r²SCAN run on rhombohedral Al4C3 (R-3m), neutral C interstitial, 28-atom cell, C-rich (remark: doubtful: it includes the strain energy of another functional's geometry) finished: formation energy = 3.87 eV
r²SCAN run on β′-MoO3, neutral O self-interstitial, supercell of 32 atoms, under molybdenum-rich conditions finished: formation energy = 4.52 eV
PBEsol run on NbTiZrN3 (#44), neutral antisite Zr on the Ti sublattice, 30-atom supercell, elemental reference states finished: formation energy = -0.02 eV
r2SCAN+D4 run on Ga3InAl2Sb6 (#8), neutral antisite Sb on the Ga sublattice (site 2 of 2), 36-atom supercell, elemental reference states (remark: doubtful: it includes the strain energy of another functional's geometry) finished: formation energy = 1.84 eV
PBEsol run on ordered Hf0.25Zr0.5Ti0.25O2 (#82), neutral Ti self-interstitial, 24-atom supercell, elemental reference states finished: formation energy = 1.02 eV
PBE run on CSi3 (#42), neutral Si monovacancy (next to 1 C), supercell of 32 atoms, under carbon-rich conditions finished: formation energy = 1.46 eV
MACE-MPA-0 (machine-learned potential) run on CuPt-ordered GaP0.5As0.5 (#160), neutral antisite Ga on the As sublattice, 28-atom supercell, elemental reference states finished: formation energy = 1.37 eV
SevenNet-l3i5 (machine-learned potential) run on half-Heusler NiScSb, neutral Ni monovacancy, 24-atom supercell, elemental reference states finished: formation energy = 1.19 eV
SevenNet-l3i5 (machine-learned potential) run on Ga2InScO6 (#146), neutral O monovacancy (site 2 of 2), 40-atom supercell, elemental reference states finished: formation energy = 4.25 eV
rev-vdW-DF2 run on GeBiSbSe4 (R3m), neutral Se interstitial, 28-atom cell, from the pure elements finished: formation energy = 1.46 eV
MACE-MPA-0 (machine-learned potential) run on 2H-MoTe2 (P63/mmc), neutral Te vacancy, 24-atom cell, Mo-rich (remark: doubtful: it includes the strain energy of another functional's geometry) finished: formation energy = 1.77 eV
SevenNet-l3i5 (machine-learned potential) run on PtSrAs (#194), neutral Pt monovacancy, 24-atom supercell, elemental reference states finished: formation energy = 0.92 eV